Compound; Symmetry; Functional; Direction-averaged hole mass mh (harmonic mean) [m_e]
tetragonal SnZnO₂; P4/nmm; r²SCAN+D3(BJ); 0.631